clean TiN(100) surface, surface Ti atom (bonded to 5 N, and to O of the adsorbate; level with the adsorbate-free surface's top heavy atom) beside intact adsorbed N2O, θ = 0.86 nm⁻²
functional: r²SCAN on r²SCAN+rVV10 geometries
remark: at best metastable, as a reacted form is lower
ground-state QTAIM charge of Ti: 1.94 e
Ti Bader charge (core-hole state, incl. hole charge): 1.55 e

bare C54-TiSi2(001), surface Ti atom (bonded to 8 Si, and to Cl and Mo of the adsorbate; 0.1 Å above the adsorbate-free surface's top heavy atom) beside reacted MoO2Cl2 (split into ClMoO2 (on Si and Ti) and Cl (on Ti)), coverage 0.64 per nm²
functional: r²SCAN on r²SCAN+rVV10 geometries
remark: the thin slab distorts; the surface is metastable, as it has a lower form; other products may be lower
ground-state QTAIM charge of Ti: 1.33 e
Ti Bader charge (core-hole state, incl. hole charge): 0.93 e

rutile (TiO2), vacancy on the O sublattice, charge +2, atom: Ti with 5 O at 1.78 to 1.93 Å, 2.3 Å from the defect
functional: DFT-r2SCAN
Ti Bader charge q (ground state): 2.27 e
change in Ti Bader charge relative to the perfect crystal: -0.07 e